| Compound | Symmetry | Case | Method | Remark | Result |
|---|---|---|---|---|---|
| Co1 Si1 | P2$_{1}$3 | B20 structure, tension along [110], transverse stresses relaxed | PBEsol | - | true tensile stress at 13.2% strain 25.9 GPa; true tensile stress at 14.1% strain 25.9 GPa; true tensile stress at 14.5% strain 25.8 GPa; true tensile stress at 15% strain 24.7 GPa |
| cation-anion co-doped m-Hf$_{0.5}$Zr$_{0.5}$O$_{2}$ (P21/c), Al on 6.25% of cation sites, F on 3.12% of anion sites | - | zero pressure, one Hf$_{15}$Zr$_{15}$Al$_{2}$O$_{62}$F$_{2}$ SQS | LDA | not checked against measurements | ⟨ε$_{∞}$⟩ 4.97 |
| amorphous In-Zn oxide (In:Zn = 1:1) | - | O atom (of a hydroxyl; neighbours In at 2.17 Å (which has 5 O), Zn at 2.18 Å (5 O), In at 2.36 Å (5 O); H at 0.985 Å; 0.98 Å from the defect) at interstitial H (charge -1; as a hydroxyl; nearest metals Zn at 2.5 Å, Zn at 2.5 Å, In at 2.6 Å, In at 2.9 Å and In at 3.1 Å) | LAK on r²SCAN geometries | such values missed their lab check; a learned potential made the glass; it may ionize in a larger cell; metals trap two of the electrons, and in HSE06 such forms are almost never as stable as charge +1; includes a lasting rearrangement of the glass | ¹⁷O quadrupole coupling C_Q (eQV_zz/h) -5.15 MHz; EFG asymmetry parameter η 0.31 |
| a-In-Ga-O (cation ratio In:Ga = 1:2) | - | O atom (bonded to 1 In and 2 Ga; 3.41 Å from the defect) at interstitial H (charge -1; as H on metal; nearest metals In at 1.7 Å, In at 2.3 Å, Ga at 3.0 Å, In at 3.1 Å and Ga at 3.1 Å) | r2SCAN | not checked against measurements; a learned potential made the glass; usually not the lowest form at this charge; without the cell's charged background, about 0.2 eV higher per unit of positive charge; with the core hole its sign may differ | initial-state O 1s core-level binding energy shift relative to the O average in the defect-free film 0.09 eV; defect-induced initial-state shift in the O 1s binding energy of the same atom 0.06 eV |
| alpha-quartz SiO2 | P3221 | C on O's site next to interstitial Na, in its lowest form at each charge | HSEsol | not checked against measurements | lowest principal value of the elastic dipole tensor for q = -1, E$_{F}$ = E$_{VBM}$ (positive = expansive) 1.1 eV; median eigenvalue of P$_{ij}$ for q = -1 and E$_{F}$ = E$_{v}$ (positive = lattice expansion) 5.0 eV; largest principal value of the elastic dipole tensor in charge state -1 with the Fermi level at the VBM (positive for lattice expansion) 9.5 eV |
| a-In-Ga-O (cation ratio In:Ga = 1:5) | - | O atom (bonded to 1 In and 2 Ga at 1.82 to 2.08 Å) (the lower in coupling of 2 such), sample 5, generated by quenching, no defect introduced | r2SCAN | such values missed their lab check; a learned potential made the glass | ¹⁷O quadrupole coupling C_Q (eQV_zz/h) 3.25 MHz; EFG asymmetry parameter η 0.53 |
| gas-phase oxidative-addition pathway from Pt(CH$_{3}$)$_{2}$(CO)$_{2}$ + H$_{2}$O to PtH(CH$_{3}$)$_{2}$(OH)(CO)$_{2}$ | - | - | r²SCAN-D4//ωB97X-D3(BJ) | the same calculation in ωB97M-V missed its lab check on activation energies | ΔH‡ (298 K, singlet path, vs. separated reactants) 251.0 kJ mol⁻¹ |
| reaction SiH3N(CH3)2* → SiH2N(CH3)2* + H* on Si-terminated PtSi(011) (axes b < a < c) precovered with 3.8 CH3 per nm² | - | lateral cell area: 1.58 nm² | optB88-vdW//rev-vdW-DF2 | the same calculation in rev-vdW-DF2 missed its lab check on clean surfaces' barriers | barrier height from the adsorbed reactant to the transition state 0.48 eV; TS energy shift, covered minus clean surface, gas-referenced 0.38 eV |
| CHOH adsorbate on Ir(211) precovered with ethylcyclopentadienyl at an areal density of 1.6 nm⁻² | - | lateral cell area: 1.82 nm² | RPBE//rev-vdW-DF2 | the same calculation in rev-vdW-DF2 missed its lab check on clean surfaces; the clean surface's cell may differ in width | ΔΔE_ads vs. clean surface (positive = weaker binding) 0.04 eV |
| fluorite CaF$_{2}$ | - | O–vacancy defect pair (O$_{F}$–V$_{F}$), charge -1, C2v symmetry, local vibrational mode: the 2nd highest of 3 | RPBE at r²SCAN's lattice | - | harmonic frequency 467 cm-1 |
| Mg,Nb-codoped polar orthorhombic ZrO$_{2}$ (Pca2₁) with 3.12% Mg and 6.25% Nb on the cation sites | - | zero pressure, one Zr$_{29}$Nb$_{2}$MgO$_{64}$ SQS | HSE06 on r²SCAN+rVV10 geometries | not checked against measurements | calculated band gap (counting any defect levels) 4.64 eV |
| indium substituting for silicon near the interface of amorphous SiO$_{2}$ on amorphous InGaZnO$_{4}$ | - | distance to interface 2 = 2.1 Å, in a-SiO$_{2}$, O coordination number 4 | r2SCAN | one site in one model; a metastable level in HSE06; includes a wider rearrangement of the stack; involves a charge at which the stack's own anions bond to each other; not converged with the cell's size; the same calculation in HSE06 missed its lab check | Fermi level above the amorphous InGaZnO$_{4}$ VBM at which charge states +1 and 0 have equal formation energy 0.37 eV |
| amorphous 3:2:1 indium-gallium-zinc oxide | - | O atom (bonded to 2 In and 2 Ga; 2.96 Å from the defect) at an O vacancy holding one H (charge +1; as H on metal; the missing O was bonded to 1 In, 1 Ga and 1 Zn; nearest metals Ga at 1.7 Å, In at 2.0 Å, Zn at 3.2 Å, Ga at 3.2 Å and In at 3.7 Å) | r2SCAN | not checked against measurements; a learned potential made the glass; includes a lasting rearrangement of the glass; without the cell's charged background, about 0.2 eV higher per unit of positive charge; with the core hole its sign may differ | initial-state O 1s core-level binding energy shift relative to the O average in the defect-free film -0.05 eV; defect-induced initial-state shift in the O 1s binding energy of the same atom 0.08 eV |
| H-terminated 4H-SiC(0001) (one H per top Si) with 1.0 H per nm² replaced by Br | - | reaction H(surface) + HBr(g) → Br(surface) + H2(g), A = 0.98 nm² per surface cell | (RPA+rSE)@PBEsol//r²SCAN+rVV10 | r2SCAN+rVV10 missed its lab check on metals; on the hexagonally stacked one of this polytype's two terraces | mean reaction energy between zero coverage and this coverage -1.00 eV |
| diffusion of the pair of substitutional Co and a vacancy on Si sites along the (114)[1-10] symmetric tilt grain boundary in C11b WSi2 | - | - | r2SCAN | not checked against measurements | energy change on moving the defect from bulk WSi$_{2}$ to the boundary (negative if energetically favourable) -4.26 eV |
| La,V-codoped polar orthorhombic HfO$_{2}$ (Pca2₁) with 3.12% La and 3.12% V on the cation sites | - | no applied stress, random alloy modelled by one Hf$_{30}$LaVO$_{64}$ SQS, single-domain, axis convention: 1 the longest axis, 3 parallel to P on the fluorite-referenced branch | PBEsol | not checked against measurements | piezoelectric charge constant d33 -2.3 pm/V; piezoelectric charge constant d31 -7.6 pm/V; piezoelectric charge constant d32 -1.9 pm/V; piezoelectric charge constant d15 -5.4 pm/V; piezoelectric charge constant d24 8.5 pm/V; effective piezoelectric coefficient d33,f of a clamped film along c -4.76 pm/V |